Calculated properties

An O vacancy (charge +1; the missing O was bonded to 2 Ga and 1 Zn; nearest metals Ga at 1.5 Å, Zn at 2.3 Å, Ga at 2.4 Å, Ga at 3.0 Å and Ga at 3.1 Å) in gallium zinc oxide (amorphous, 2 Ga per 1 Zn) was studied in LAK on r2SCAN geometries (remark: not checked against measurements; a learned potential made the glass; this form is never the stable one in HSE06), where its standard deviation of the whole ESR pattern from In, Ga and H hyperfine splittings equals 130.0 mT, its standard deviation of the whole ESR pattern from In, Ga and H hyperfine splittings (without the nucleus that adds most) equals 3.1 mT and its participation ratio of the spin (as a share of a cell of about 170 atoms) equals 0.030.

Within CCSD(T)//PBE0-D3(BJ), the gas-phase reaction Pd(PMe3)2 → Pd(PMe3) + PMe3 (remark: not checked against measurements) is found to have a bond dissociation enthalpy at 298 K of 165.4 kJ/mol.

SiH2OC(CH3)(CHC(CH3)(O))* → SiHOC(CH3)(CHC(CH3)(O))* + H* on Mo(110) was studied in harmonic transition-state theory on RPBE//rev-vdW-DF2, where its log10 of the forward rate constant in s⁻¹ (200 °C) equals 12.3, its log10 of the forward rate constant in s⁻¹ (300 °C) equals 12.5, its log10 of the forward rate constant in s⁻¹ (400 °C) equals 12.6 and its log10 of the backward rate constant in s⁻¹ (300 °C, per site at unit coverages) equals 10.2.

The Ca_Al defect in wurtzite aluminium nitride (P63mc) (net spin 1 μB at charge 0 and 0 μB at charge -1) was studied in HISS (remark: this method missed its lab check), where its transition level above valence band (0/-1) equals 1.46 eV and its transition level below conduction band (0/-1) equals 5.16 eV.

Within transition-state theory on r2SCAN+rVV10 (no better than guessing on published processes), the initial uptake of bis(ethylcyclopentadienyl)ruthenium after the inhibitor butylphosphonic acid (100 Pa; a full layer wherever it stays) on Ru(0001) (bare) vs. AlN(0001) (top Al sites: 3/4 NH2, 1/4 NH3) (precursor at 10 Pa) (remark: this method missed its lab check on sticking probabilities; first steps on ideal surfaces, not a film's selectivity; this approach missed its lab check on selectivity; uptake on AlN may be too low; uptake on Ru(0001) may be too low) is found to have a log10 of the uptake rate on Ru(0001) over that on AlN (150 °C) of -48.4 and a log10 of the uptake rate on Ru(0001) over that on AlN (250 °C) of -39.4.

a single adsorbed Rh atom on Rh(111) surface-alloyed with Ti to 25% of the top layer was studied in DFT (PBEsol) (remark: the added element's arrangement is assumed), where its distance to the nearest Ti atom (at its lowest site) equals 2.21 Å, its height above the clean surface's outermost atom (at its lowest site) equals 1.80 Å, its Bader charge (at its lowest site) equals -0.28 e and its magnitude of its Hirshfeld spin moment (at its lowest site) equals 0.00 μB.

The (V_Ga + Sn_In) complex in InGaZnO4 (indium gallium zinc oxide) (P2/m) (Ga and Zn ordered in rows, charge -1, spin 1/2, on the In site with 6 O at a mean 2.19 Å, about C1 symmetry, nucleus: Ga with 5 O at 1.81 to 2.14 Å, 2.14 Å from the atom with the most spin) was studied in DD-PBE0 on HSE06 geometries (remark: the isotropic part lacks core polarization), where its isotropic ⁶⁹Ga hyperfine coupling a equals -52.9 MHz and its axial ⁶⁹Ga hyperfine coupling b (A∥ = a + 2b) equals -0.80 MHz.

H diffusing outward at the Ru(0001) surface (the most weakly bound atom of an adsorbed layer of 10.5 H atoms/nm² (6 per cell), with the others left on the surface, from its most stable site 2.15 to 4.3 Å deep to that up to 2.15 Å deep, no tunneling) was studied in rev-vdW-DF2 + harmonic transition-state theory (remark: not checked against measurements), where its log10 of the rate constant in s⁻¹ (200 °C) equals 5.5, its log10 of the rate constant in s⁻¹ (300 °C) equals 6.9 and its log10 of the rate constant in s⁻¹ (400 °C) equals 7.8.